formerly bare c-TaN(100) after exchanging 5.2 N per nm² for Cl at 3 Cl per N, removal of one surface atom as TaCl5(g), 0.77 nm² slab cell
functional: RPBE//r2SCAN+rVV10
remark: not checked against measurements; a rebuilt layer, which a real surface needn't reach; an upper bound; r2SCAN+rVV10's magnetism here may be an artefact; the slab may be too thin; the starting surface has a lower form
removal energy (at the easiest site found, with any ligands taken from the surface): 3.01 eV

reconstructed hydroxylated tetragonal SrTiO₃(001), SrO-terminated, with OH bridging two Sr and lattice OH, after replacing 3.3 OH per nm² by F, removal of one surface atom as SrF2(g), 1.21 nm² slab cell
functional: r2SCAN+rVV10
remark: not checked against measurements; an upper bound
removal energy (at the easiest site found, with any ligands taken from the surface): 4.79 eV

Au(100) slab, initially bare, with F surface coverage of 23.8 atoms per square nanometre, removal of one surface atom as AuF3(g), 1.34 nm² slab cell
functional: r2SCAN+rVV10
remark: not checked against measurements; a rebuilt layer, which a real surface needn't reach; an upper bound
removal energy (at the easiest site found, with any ligands taken from the surface): 2.84 eV

hydroxylated β-Ga₂O₃(010) (5.8 terminal and 5.8 bridging OH/nm²) after adsorption of 2.9 HF/nm², removal of one surface atom as GaF3(g), 1.37 nm² slab cell
functional: rev-vdW-DF2//r2SCAN+rVV10
remark: not checked against measurements; an upper bound; the starting surface has a lower form
removal energy (at the easiest site found, with any ligands taken from the surface): 4.66 eV

Nb(110) slab, initially bare, with F surface coverage of 9.8 atoms per square nanometre, removal of one surface atom as NbF5(g), 0.92 nm² slab cell
functional: rev-vdW-DF2//r2SCAN+rVV10
remark: not checked against measurements; an upper bound
removal energy (at the easiest site found, with any ligands taken from the surface): 7.15 eV

I-for-H exchanged 4H-SiC(0001̄) (12.2 per nm²) starting from one H on every top C, removal of one surface atom as SiI3(g), 0.98 nm² slab cell
functional: RPBE//r2SCAN+rVV10
remark: not checked against measurements; a rebuilt layer, which a real surface needn't reach; an upper bound; on the hexagonally stacked one of this polytype's two terraces
removal energy (at the easiest site found, with any ligands taken from the surface): 1.91 eV

asymmetric-dimer Si₀.₅Ge₀.₅(100)-p(2×2) dosed from the pristine state to 3.3 adsorbed O per nm², removal of one surface atom as Si(g), 1.23 nm² slab cell
functional: rev-vdW-DF2//r2SCAN+rVV10
remark: not checked against measurements; a rebuilt layer, which a real surface needn't reach; an upper bound; one random arrangement of the alloy
removal energy (at the easiest site found, with any ligands taken from the surface): 6.36 eV

Ge(100)-(2×1)-Cl with Cl–Ge–Ge–Cl dimers, after uptake of 12.5 O per nm², removal of one surface atom as GeCl(g), 1.28 nm² slab cell
functional: HSE06//r2SCAN+rVV10
remark: not checked against measurements; a rebuilt layer, which a real surface needn't reach; an upper bound
removal energy (at the easiest site found, with any ligands taken from the surface): 3.89 eV